r2SCAN+rVV10 gives the band of the antisymmetric N-C stretch of CH3 bonded to N (mixed with the rock of CH3 bonded to N; one mode per cell) at the reacting site before the step O-Hf(C5H5)(NMe2)(OH)* + H2O → O-Hf(C5H5)(OH)2* + HNMe2 (earlier: HfCp(NMe2)3 binds at O-H and loses NMe2 as HNMe2, then H2O replaces the grafted group's NMe2 with OH, releasing HNMe2) on SiO2(101) (α-cristobalite, 4.9 single silanols/nm²) (cell covering 1.6 square nanometres) (remark: such values missed their lab check in r2SCAN+rVV10) a vibrational frequency in the harmonic approximation of 1149 cm⁻¹.

DFT-r2SCAN predicts that an O atom (bonded to 1 In and 2 Ga; 2.93 Å from the defect) at interstitial H (charge +1; as a hydroxyl; nearest metals Ga at 2.3 Å, Zn at 2.5 Å, Ga at 2.7 Å, In at 2.7 Å and Ga at 3.0 Å) in amorphous In-Ga-Zn oxide (In:Ga:Zn = 3:2:1) (remark: not checked against measurements; a learned potential made the glass; without the cell's charged background, about 0.2 eV higher per unit of positive charge; with the core hole its sign may differ) has an initial-state O 1s core-level shift (CLS) from the mean O binding energy in the defect-free film of 0.35 eV and a ΔEB(O 1s, initial state) with respect to the same site in the defect-free cell of 0.05 eV.

rev-vdW-DF2 gives SiHCl3 adsorbed on Ni-terminated δ-Ni2Si(100) (axes b < a < c) precovered with 2.9 CH2CHCH2 per nm² (1.05 nm² cell) (remark: this method missed its lab check on clean surfaces; the layer rearranges into a higher form than its reference, and a lower one may exist; a pose with a barely broken bond is lower; an adsorbed state may be short-lived) an Ead (negative = bound) of -0.67 eV.

B3LYP-D4/C-PCM with no outer waters gives [Ge(C6H5O3)(OH)5]2- (solvent: water) (octahedral, singlet, ligand bound by 1 phenolic O; ligand, in any protonation state: maltolate) a phenolic O–Ge bond distance of 2.029 Å, a shortest bond distance r(Ge–OH) of 1.881 Å and a maximum Ge–O bond length to a hydroxide ligand of 1.926 Å.

HSE06 ΔSCF on r2SCAN+rVV10 geometries predicts that a surface Hf atom (bonded to 6 O, and to O of the adsorbate; 1.8 Å below the adsorbate-free surface's top heavy atom) beside the adsorbed product of the step O-SiH2(NEt2)* + H2O → O-SiH2(OH)* + HNEt2 (earlier: SiH2(NEt2)2 binds at O-H and loses NEt2 as HNEt2) on monoclinic HfO2(-111) hydroxylated to 2.3 bridged and 2.3 terminal OH groups/nm² (adsorbed at an areal density of 0.76/nm²) (remark: its lab check passed, but had no case like this; its calibration, in a metal, may not carry over; the product may have lower forms; less sure for a transition metal in a compound) has a Hf 4f7/2 BE (vs. E_vac of the adsorbate-free surface, one-point calibration to experiment) of 21.46 eV.

DFT-r2SCAN predicts that Mo at the coincidence interface of Cu(111) with Ta-terminated WC-type TaN(0001) (one solute atom per 0.66 nm², matched at 4:3 surface cells, rotated by 30°, TaN strained by -0.6% and -0.6%) (remark: not checked against measurements; an idealized interface, with no sites tried inside the TaN; the host has moments that may be an artifact; the conductor would break within itself first) has an E_seg^FS, solute from a bulk substitutional site in Cu to the TaN fracture surface (negative = binding) of -0.89 eV.

a mean-field microkinetic model on r2SCAN+rVV10//rev-vdW-DF2 (worse than guessing on published processes) gives thermal atomic layer deposition of Mo on Mo(111) from MoCl5 and B2H6, with MoCl5 dosed first (doses: 10 Pa for 2 s then 100 Pa for 10 s, with 5 s purges) (remark: this model missed its lab check; saturation is unsure, as dense layers rebuild the surface; etching; that may be false, as this functional puts deposition too far uphill) a net Mo GPC at 200 °C of -1.0 atoms/nm², a net Mo GPC at 300 °C of -0.98 atoms/nm² and a net Mo GPC at 400 °C of -0.75 atoms/nm².

transition-state theory with Eckart tunneling on PW6B95-D3(BJ)//ωB97X-D3(BJ) predicts that the gas-phase reaction TaH3(CH3O)2 + H2 → TaH4(CH3O) + CH3OH (remark: the same calculation in ωB97M-V missed its lab check on rates) has a decadic logarithm of the reaction rate constant in cm³ per molecule per second at 100 °C in the high-pressure limit of -35.5, a decadic logarithm of the reaction rate constant in cm³ per molecule per second at 200 °C in the high-pressure limit of -29.4, a decadic logarithm of the reaction rate constant in cm³ per molecule per second at 300 °C in the high-pressure limit of -25.9 and a decadic logarithm of the reaction rate constant in cm³ per molecule per second at 400 °C in the high-pressure limit of -23.6.

r2SCAN+rVV10 predicts that polar o-Hf0.25Zr0.75O2 with 12.5% of the cations replaced by Sc and 3.12% of the O sites left vacant as compensation (σ = 0, Zr21Hf7Sc4O62 SQS (one configuration), lowest path found for P reversal of 32 f.u., no constraint on the path) has a transition-state cell volume normalized per cation site of 33.50 Å3 and a calculated bandgap energy (at the transition state) of 4.3 eV.

DFT-HSE06 predicts that substitutional technetium on the aluminum site (Tc_Al) in sapphire (Al2O3) (charge +3, spin 1/2, about C1 symmetry, nucleus: O with 3 Al at 1.92 to 2.10 Å and 1 Tc at 1.97 Å, 1.97 Å from the atom with the most spin) has a PAW-sphere p spin population of the atom of 0.032 electrons.

PBEsol on HSE06 geometries predicts that the lithium-lithium pair (Li_Ga–Li_i) in β-Ga2O3 in C2/m, no. 12 (defect charge 0, S = 1/2, Ga position (4 × O, d_avg = 1.84 Å), ~C1 point symmetry) (remark: a lower, rearranged state exists) has a summed spin population Σρ(Ga) of -0.01 electrons, a summed spin population Σρ(Li) of 0.00 electrons and a summed spin population Σρ(O) of 1.02 electrons.

DFT-r2SCAN predicts that MoP in P-6m2, no. 187 (WC structure, sheared on the (0001) plane in the [1-100] direction, all other stresses zero) has a d(Mo–P) of the most stretched bond at shear strain γ = 17.5% of 2.800 Å, a d(Mo–P) of the most stretched bond at shear strain γ = 19.2% of 2.860 Å and a d(Mo–P) of the most stretched bond at shear strain γ = 21% of 2.927 Å.

DFT-r2SCAN predicts that an In atom (bonded to 6 O; 3.68 Å from the defect) at an O vacancy holding one H (charge +1; as H on metal; the missing O was bonded to 3 Ga; nearest metals Ga at 2.0 Å, Ga at 2.1 Å, Ga at 2.2 Å, In at 3.5 Å and In at 3.7 Å) in amorphous In-Ga-O with In:Ga = 1:5 (remark: not checked against measurements; a learned potential made the glass; without the cell's charged background, about 0.2 eV higher per unit of positive charge; with the core hole its sign may differ) has an initial-state In 1s core-level shift (CLS) from the mean In binding energy in the defect-free film of 0.14 eV and a ΔEB(In 1s, initial state) with respect to the same site in the defect-free cell of 0.07 eV.

RPBE//r2SCAN+rVV10 gives the removal of one surface atom as TiCl4(g) on tetragonal SrTiO3(001) (SrO termination), clean at the outset, after O→Cl exchange of 7.4 O per nm² with 2 Cl per O removed (simulation cell with a 1.21 nm² cross-section parallel to the surface) (remark: not checked against measurements; a rebuilt layer, which a real surface needn't reach; an upper bound) a ΔE_rem (minimum over sites found, any ligands supplied by the surface) of 2.78 eV.

DFT-r2SCAN predicts that iridium hopping between interstitial positions in Ta in P4_2/mnm, no. 136 (remark: not checked against measurements) has a transition-state solution energy of Ir, highest saddle, vs. elemental bulk Ir of 2.47 eV.

DD-r2SCAN predicts that the sulfur-vacancy pair (S_N–V_N) in AlN (lowest-energy structure taken separately for each charge) (remark: not checked against measurements) has a relaxation volume at charge +1, Fermi level at the top of the valence band of 11.9 Å3, a relaxation volume for q = +1, EF at the CBM of 19.0 Å3, a strain derivative of the defect formation energy, dE_f/dε, for biaxial tension in the (001) plane, q = +1, EF at the VBM of -128 meV/%, a strain derivative of the defect formation energy for uniaxial stress along [100] (tensile strain positive), charge state +1, EF at the VBM, minimum over defect orientations of -86 meV/% and a maximum strain derivative of the defect formation energy over orientations, uniaxial tension along [100], charge state +1, Fermi level at the VBM of -7 meV/%.

rev-vdW-DF2 predicts that AlH(CH3)2 on η2-CuAl(001) with mixed Al/Cu termination (cell axes ordered b < c < a) has a zero-point energy change on adsorption (ΔZPE) of 0.06 eV, a net adsorbate charge (Bader partitioning of the electron density) of -0.49 e, a work function change upon adsorption at one adsorbate per 1.23 nm² of -0.12 eV and an ω_max of the adsorbate (harmonic) of 3006 cm⁻¹.

a mean-field microkinetic model on r2SCAN+rVV10//rev-vdW-DF2 (worse than guessing on published processes) gives thermal ALD of MoSi2 on Mo/Si-terminated tetragonal MoSi2(110) from MoCl4, then SiH4 (doses: 10 Pa for 2 s then 100 Pa for 10 s, with 5 s purges) (remark: this model missed its lab check; no growth of MoSi2; that may be false, as this functional puts deposition too far uphill) a net Mo GPC at 100 °C of 0.00 atoms/nm², a net Si GPC at 100 °C of 0.00 atoms/nm², a net Mo GPC at 200 °C of 0.00 atoms/nm² and a net Si GPC at 200 °C of 0.00 atoms/nm².

DFT-HSE06 predicts that a vacancy of Zr in ZrSiO4 in I41/amd (net spin 1 μB at charge +1 and 0 μB at charge 0) (remark: such values missed their lab check) has an emission linewidth at 0 K for electron capture by the +1 charge state of 0.67 eV.

PBEsol on rescaled r2SCAN geometries gives sulfur hopping between interstitial positions in Mo3Si in Pm-3n, no. 223 (remark: not checked against measurements) a 3D migration energy barrier Em without zero-point correction of 0.30 eV and a migration energy Em for three-dimensional diffusion including r2SCAN ZPE of 0.28 eV.

r2SCAN+rVV10 predicts that the reaction Ta-O + HBr → Ta-Br + H-O of one molecule with one Ta-O bond in amorphous Ta2O5 network (one bond selected for low ETS, r = 2.01 Å, CN(attacked Ta) = 5 O, CN(leaving O) = 3 Ta, θ(Ta–O–Ta) = 100° and 141° relative to the bond) (remark: barely checked against measurements; a learned potential made the glass; probably about 0.2 eV too low, to judge by coupled cluster on molecules; the search is unsure in glasses with a metal; the attacked bond doesn't fully break) has a transition-state energy relative to the gas-phase molecule and pristine glass of 0.60 eV and an activation barrier ΔE‡ referenced to the molecule's most stable precursor state at the bond of 0.31 eV.

r2SCAN+rVV10 predicts that a C atom (bonded to 2 H, N and C; one of 4 alike) of intact adsorbed SiH2(NEt2)2 on adsorbate-free Si(100) with buckled Si-Si dimers in a p(2×2) arrangement (adsorbed at an areal density of 0.42/nm²) (remark: partly dissociated, with a bond stretched by over 18%; at best metastable, as a reacted form is lower) has a min. C-H bond distance of 1.09 Å, a C-H bond length (max) of 1.10 Å, a length of the C–N bond of 1.49 Å, an interatomic distance between bonded C atoms of 1.52 Å and a height along the surface normal, measured from the adsorbate-free slab's topmost heavy atom of 1.3 Å.

r2SCAN+rVV10 on r2SCAN geometries gives one extra Ti atom in 7% F fluorosilicate glass (SiOF) (EF at midgap) (remark: not checked against measurements; the glass is a bond-switching model) a q of the most stable charge state of 1 e.

rev-vdW-DF2 predicts that SiH3Cl* → SiH3* + Cl* on I-precovered, Si-terminated TaSi2(10-12) (6.5 I/nm²) (1.53 nm² of surface per periodic cell) (remark: the barrier may be far too high, as the path may not begin at the reactant's lowest pose; the surface itself rearranges; the search may have missed a lower arrangement of the layer) has a Si-Cl bond length in the transition state (breaking bond) of 2.66 Å, an imaginary frequency of the transition state (magnitude, rigid slab) of 110 cm⁻¹, a net Bader charge of the adsorbate at the transition state of -0.72 e and a ZPVE correction to the forward barrier height of -0.03 eV.

DFT-r2SCAN gives a Ge dangling bond (backed by two Si and one Ge) with added SH near the interface of SiO2 on relaxed Si0.5Ge0.5(001) (within Si0.5Ge0.5, 0.9 Å from interface no. 1) (remark: one site in one model; the site was built around H, so may be tight; a lower structure may be missing; not checked against measurements) a binding energy (positive if bound) relative to a free SH radical, charge 0 before and after of 2.57 eV, an E_bind (> 0 for bound) with respect to free SH•, EF at VBM(Si0.5Ge0.5) of 2.57 eV, an E_bind (gas-phase SH radical reference, >0 = bound), EF at midgap of Si0.5Ge0.5 of 2.36 eV and an Eb (positive = bound) vs. free SH radical, EF = E_CBM of Si0.5Ge0.5 of 2.06 eV.

DFT-r2SCAN predicts that substitutional antimony on the boron site (Sb_B) in cubic BAs (spin magnetic moments of 0 and 1 μB in charge states +2 and +1, respectively) (remark: such energies were too low in their lab check) has a vertical emission energy for radiative capture of an electron by the defect in charge state +2 of 0.66 eV, a vertical optical transition energy for electron ionization at q = +1 of 0.81 eV, an Eem for hole capture at q = +1 (vertical, if radiative) of 0.56 eV and a vertical optical transition energy for hole ionization at q = +2 of 0.71 eV.

DFT-r2SCAN predicts that vacancy-mediated osmium diffusion in TiSi2 in Fddd, no. 70 (substitutional on the Ti site, paired with V_Ti, lattice parameters a < b < c) has an osmium Bader net charge in the minimum-energy state of -1.15 e, a magnetic moment of the osmium atom in the minimum-energy configuration of 0 μB, a relaxation volume Ω_rel of the lowest-energy state of -9.9 Å3, a minimum Os-Si distance in the ground state of 2.51 Å and a minimum Os-Ti distance in the ground state of 3.18 Å.

RPBE on r2SCAN geometries gives Rh interstitial in a-Ta4N5 (optimized from starting points in the largest free-volume pockets, avg. over sites) (remark: the same calculation in r2SCAN missed its lab check; a learned potential made the glass; an estimate, as the glass settled further at some sites; the glass settled further at some sites; single hops understate the barrier to diffusion) a transition-state solution energy for the easiest hop, relative to bulk rhodium of 1.62 eV.

rev-vdW-DF2 gives the transition state for N diffusion into Ni/Si-terminated NiSi(010) (axes b < a < c, the most weakly bound atom of an adsorbed layer of 5.2 N atoms/nm² (3 per cell), with the others left on the surface, between its most stable site up to 2.15 Å deep and that 2.15 to 4.3 Å deep) a maximum host-atom displacement induced by all N atoms in the cell of 0.79 Å and a total strain energy of the substrate in the simulation cell, arising from all its N atoms of 2.31 eV.

ωB97M-V/SMD//B3LYP-D4 predicts that the cleavage of the Si–N bond in the cluster model Si(OSiH3)2(NH2)–NHSiH3 of silicon oxynitride by HF with HCl in water (with 3 extra water molecules treated explicitly, 1 mol L⁻¹ preassembled etchant, via an associative pathway) (remark: this method missed its lab check) has a reactant complex (RC) electronic energy relative to infinitely separated reactants of -86.0 kJ mol⁻¹, an electronic energy of the first transition state (Si–F bond formation with hydrogen transfer) with respect to the isolated reactants of -83.8 kJ mol⁻¹, an electronic energy of the first intermediate (adduct) relative to the separated reactants of -134.6 kJ mol⁻¹, a second-step (H transfer) transition-state electronic energy relative to the reactants at infinite separation of -118.6 kJ mol⁻¹, an electronic energy of the second intermediate (adduct) relative to the isolated reactants of -142.3 kJ mol⁻¹ and an E_elec of the Si–O bond-forming transition state TS3 relative to the sum of the isolated reactant energies of -134.8 kJ mol⁻¹.

DFT (LDA) gives layered hexagonal (held flat) AlN with Mg on 8.33% of the cation sites and Ge on 8.33% of the cation sites (stress-free, one quasi-random Al40Mg4Ge4N48 cell) (remark: not checked against measurements) an a-axis lattice parameter of 3.296 Å and a unit-cell dimension along the c axis of 4.147 Å.

DFT-HSE06 predicts that C on B's site next to a vacancy of N in h-BN in P63/mmc (at the measured lattice, charge +1, spin 1/2, about C2v symmetry, nucleus: B with 2 N at 1.42 to 1.47 Å, 2.66 Å from the atom with the most spin, mean of 2 alike) has an e²qQ/h for ¹¹B of 3.49 MHz, an asymmetry parameter of the electric-field-gradient (EFG) tensor of 0.53, a ∫(ρ↑ − ρ↓) dV over the atom's Voronoi cell of 0.132 electrons, a s-projected spin magnetization within the atom's PAW sphere of 0.023 electrons and a PAW-sphere p spin population of the atom of 0.058 electrons.